Computed values

crystal; case; functional; remark; result
freestanding (100)-oriented HfO2 thin film 6 cation layers thick, cut from the ferroelectric orthorhombic Pca2_1 phase; polar axis c, 1×2 cell, bare, doped with 1 Ta for Hf and 1 N for O per 51 Å² cell, dopants in the middle layers; r2SCAN+rVV10; "not checked against measurements; the doped film is only metastable"; "incorporation energy of Ta from monoclinic TaON, with monoclinic HfO2 as by-product 0.572 eV per Ta; magnitude of the doping-induced change in the vacuum-level step 0.05 eV"
free-standing (-111) slab of monoclinic (P21/c) Hf0.5Zr0.5O2 with 6 cation layers; Hf and Zr in alternate planes, bare, doped with 1 Ta for Hf and 1 N for O per 44 Å² cell, dopants in the middle layers; one-shot HSE06 on r2SCAN+rVV10 orbitals and geometries; not checked against measurements; incorporation energy of Ta from monoclinic TaON, with monoclinic HfO2 as by-product 0.498 eV per Ta
unsupported 6-cation-layer slab model of the rutile (P42/mnm) TiO2 (110) surface; 2×1 cell, bare, doped with 1 Ta for Ti and 1 N for O per 38 Å² cell, dopants in the second cation layer; one-shot HSE06 on r2SCAN+rVV10 orbitals and geometries; not checked against measurements; solution energy (taking up monoclinic TaON and giving off rutile TiO2) 0.517 eV per Ta